{"compound": "gas-phase dissociative electron attachment e⁻ + VEtCl3 → VEtCl2⁻ (rearranged) + Cl", "method": "CCSD(T)//ωB97X-D3(BJ)", "remark": "not checked against measurements; a large triples correction", "thermochemical threshold at 0 K [eV]": 1.55}